DFT results

With AM05, we obtain for ZrAg₂BaTe₄ [Cmm2] a calculated smallest valence-to-conduction band gap at the same k-point of 1.532 eV.

Calculations on AlInSc₃N₅ [R3m] (+3% biaxial strain in (0001), no Poisson relaxation) with DFT (PBEsol) yield a directionally averaged hole effective mass (harmonic mean) of 0.589 m₀ and a half-trace of the in-plane stress tensor (compression negative) of 14.09 GPa.